am-In2O3, In atom (neighbours O at 2.09, 2.13, 2.13, 2.16, 2.41 and 2.62 Å; nearest metal In at 3.06 Å; 2.49 Å from the defect) at an O vacancy (charge +2; the missing O was bonded to 4 In; nearest metals In at 2.3 Å, In at 2.5 Å, In at 2.5 Å, In at 2.7 Å and In at 3.7 Å)
functional: DFT (r2SCAN)
remark: such values missed their lab check, which had only other elements; a learned potential made the glass
¹¹⁵In quadrupole coupling C_Q (eQV_zz/h): -173 MHz
EFG asymmetry parameter η: 0.24

amorphous oxide of In and Zn in the atomic ratio 2:1, In atom (bonded to 6 O; 2.68 Å from the defect) at an O vacancy holding two H (charge +2; as one H on metal and a hydroxyl; the missing O was bonded to 4 In; nearest metals In at 1.9 Å, In at 2.4 Å, In at 2.5 Å, In at 2.9 Å and Zn at 3.5 Å)
functional: DFT (r2SCAN)
remark: such values missed their lab check, which had only other elements; a learned potential made the glass
¹¹⁵In quadrupole coupling C_Q (eQV_zz/h): 301 MHz
EFG asymmetry parameter η: 0.45

amorphous oxide of In and Ga in the atomic ratio 3:1, In atom (bonded to 5 O at 2.06 to 2.20 Å), pristine structure from quench run 7
functional: DFT (r2SCAN)
remark: such values missed their lab check, which had only other elements; a learned potential made the glass
¹¹⁵In quadrupole coupling C_Q (eQV_zz/h): -160 MHz
EFG asymmetry parameter η: 0.82

amorphous oxide with a metal composition of In:Ga:Zn = 1:1:2, In atom (bonded to 5 O; 3.31 Å from the defect) at an O vacancy (charge +2; the missing O was bonded to 4 In; nearest metals In at 2.3 Å, In at 2.4 Å, In at 2.4 Å, Zn at 2.8 Å and In at 3.3 Å)
functional: HSE06 on r2SCAN geometries
remark: such values missed their lab check, which had only other elements; a learned potential made the glass; includes a lasting rearrangement of the glass
¹¹⁵In quadrupole coupling C_Q (eQV_zz/h): -176 MHz

amorphous oxide of In and Zn in the atomic ratio 5:1, In atom (bonded to 5 O; to 6 O without the defect; 2.07 Å from the defect) at an O vacancy (charge 0; the missing O was bonded to 3 In; nearest metals In at 1.7 Å, In at 1.8 Å, In at 2.1 Å, In at 3.5 Å and In at 3.8 Å)
functional: DFT (r2SCAN)
remark: such values missed their lab check, which had only other elements; a learned potential made the glass; it may ionize in a larger cell
¹¹⁵In quadrupole coupling C_Q (eQV_zz/h): 204 MHz
EFG asymmetry parameter η: 0.49

amorphous oxide of In and Ga in the atomic ratio 2:1, In atom (with a share of the trapped electrons; neighbours O at 2.18, 2.23, 2.24, 2.29 and 2.47 Å; nearest metal In at 2.87 Å; 3.51 Å from the defect) at interstitial H (charge -1; as a hydroxyl; nearest metals Ga at 2.4 Å, In at 2.5 Å, In at 2.7 Å, In at 2.7 Å and In at 2.8 Å)
functional: LAK on r2SCAN geometries
remark: such values missed their lab check, which had only other elements; a learned potential made the glass; metals trap two of the electrons, and in HSE06 such forms are almost never as stable as charge +1; the sign means little, as η is near 1
¹¹⁵In quadrupole coupling C_Q (eQV_zz/h): -210 MHz
EFG asymmetry parameter η: 0.95

amorphous oxide with a metal composition of In:Ga:Zn = 2:3:1, In atom (bonded to 5 O; 2.99 Å from the defect) at an O vacancy (charge +2; the missing O was bonded to 2 In and 2 Zn; nearest metals In at 1.8 Å, Zn at 2.0 Å, Zn at 2.3 Å, In at 3.0 Å and Ga at 3.3 Å)
functional: DFT (r2SCAN)
remark: such values missed their lab check, which had only other elements; a learned potential made the glass
¹¹⁵In quadrupole coupling C_Q (eQV_zz/h): -317 MHz
EFG asymmetry parameter η: 0.48

amorphous In-Ga-Zn oxide (In:Ga:Zn = 3:2:1), In atom (with a share of the trapped electrons; neighbours O at 2.16, 2.20, 2.24, 2.32 and 2.55 Å; nearest metal In at 2.94 Å; 1.67 Å from the defect) at an O vacancy with one H 2.4 Å away (charge -1; as H on metal; the missing O was bonded to 1 In, 1 Ga and 2 Zn; the metals nearest to the vacant site are In at 1.7 Å, In at 1.9 Å, Ga at 2.5 Å, In at 2.5 Å and In at 3.4 Å)
functional: HSE06 on r2SCAN geometries
remark: such values missed their lab check, which had only other elements; a learned potential made the glass; it may ionize in a larger cell; metals trap two of the electrons, and in HSE06 such forms are almost never as stable as charge +1
¹¹⁵In quadrupole coupling C_Q (eQV_zz/h): 158 MHz
EFG asymmetry parameter η: 0.76

amorphous oxide of In and Zn in the atomic ratio 1:2, In atom (bonded to 6 O at 2.12 to 2.59 Å), pristine structure from quench run 4
functional: HSE06 on r2SCAN geometries
remark: such values missed their lab check, which had only other elements; a learned potential made the glass; the sign means little, as η is near 1
¹¹⁵In quadrupole coupling C_Q (eQV_zz/h): -191 MHz

amorphous oxide of In and Zn in the atomic ratio 1:1, In atom (bonded to 6 O; 3.82 Å from the defect) at an O vacancy (charge 0; the missing O was bonded to 2 In and 2 Zn; nearest metals Zn at 1.7 Å, In at 1.8 Å, In at 2.1 Å, Zn at 2.3 Å and Zn at 3.0 Å)
functional: LAK on r2SCAN geometries
remark: such values missed their lab check, which had only other elements; a learned potential made the glass
¹¹⁵In quadrupole coupling C_Q (eQV_zz/h): 246 MHz

amorphous oxide with a metal composition of In:Ga:Zn = 3:1:1, In atom (bonded to 6 O; 3.45 Å from the defect) at interstitial H (charge -1; as a hydroxyl; nearest metals Ga at 2.5 Å, In at 2.7 Å, Ga at 2.7 Å, In at 2.9 Å and Ga at 3.1 Å)
functional: DFT (r2SCAN)
remark: such values missed their lab check, which had only other elements; a learned potential made the glass; it may ionize in a larger cell; metals trap two of the electrons, and in HSE06 such forms are almost never as stable as charge +1; includes a lasting rearrangement of the glass; the sign means little, as η is near 1
¹¹⁵In quadrupole coupling C_Q (eQV_zz/h): 226 MHz
EFG asymmetry parameter η: 0.93

amorphous oxide of In and Ga in the atomic ratio 1:2, In atom (with a share of the trapped electrons; neighbours O at 2.08, 2.30, 2.33, 2.39 and 2.41 Å; nearest metal In at 2.92 Å; 2.48 Å from the defect) at interstitial H (charge -1; as a hydroxyl; nearest metals In at 2.5 Å, In at 2.5 Å, In at 2.5 Å, Ga at 2.9 Å and Ga at 3.1 Å)
functional: HSE06 on r2SCAN geometries
remark: such values missed their lab check, which had only other elements; a learned potential made the glass; metals trap two of the electrons, and in HSE06 such forms are almost never as stable as charge +1; includes a lasting rearrangement of the glass
¹¹⁵In quadrupole coupling C_Q (eQV_zz/h): -457 MHz
EFG asymmetry parameter η: 0.30

amorphous In-Ga oxide (In:Ga = 1:1), In atom (bonded to 5 O; 3.75 Å from the defect) at an O vacancy holding two H (charge +2; as one H on metal and a hydroxyl; the missing O was bonded to 2 In and 1 Ga; nearest metals Ga at 1.8 Å, In at 2.3 Å, In at 2.9 Å, In at 3.7 Å and Ga at 3.7 Å)
functional: HSE06 on r2SCAN geometries
remark: such values missed their lab check, which had only other elements; a learned potential made the glass
¹¹⁵In quadrupole coupling C_Q (eQV_zz/h): 148 MHz

amorphous oxide with a metal composition of In:Ga:Zn = 5:1:3, In atom (bonded to 5 O at 2.08 to 2.21 Å), pristine structure from quench run 6
functional: DFT (r2SCAN)
remark: such values missed their lab check, which had only other elements; a learned potential made the glass
¹¹⁵In quadrupole coupling C_Q (eQV_zz/h): 291 MHz
EFG asymmetry parameter η: 0.28

amorphous oxide with a metal composition of In:Ga:Zn = 2:1:3, In atom (bonded to 6 O; 2.66 Å from the defect) at interstitial H (charge +1; as a hydroxyl; nearest metals Zn at 2.4 Å, Zn at 2.4 Å, In at 2.5 Å, In at 2.6 Å and In at 2.7 Å)
functional: LAK on r2SCAN geometries
remark: such values missed their lab check, which had only other elements; a learned potential made the glass
¹¹⁵In quadrupole coupling C_Q (eQV_zz/h): -148 MHz

amorphous oxide with a metal composition of In:Ga:Zn = 4:1:1, In atom (bonded to 6 O; 3.85 Å from the defect) at an O vacancy (charge 0; the missing O was bonded to 4 In; nearest metals In at 1.9 Å, In at 2.2 Å, In at 2.3 Å, In at 2.7 Å and In at 3.9 Å)
functional: DFT (r2SCAN)
remark: such values missed their lab check, which had only other elements; a learned potential made the glass
¹¹⁵In quadrupole coupling C_Q (eQV_zz/h): -198 MHz
EFG asymmetry parameter η: 0.69